Compound & Symmetry & Functional & Formation energy [eV per atom] \\
\hline
Ba$_3$Sr$_3$O$_2$Se$_4$ & C2, No. 5 & PBEsol & -2.11 \\
BaMgCu$_2$Si$_2$ & P$\bar{3}$m1, No. 164 & MACE-MPA-0 (machine-learned potential) & -0.29 \\
Ta4Ge3P & C2 & OFR2 & -0.26 \\
ZnAsP & Cm, No. 8 & PBEsol & 0.16 \\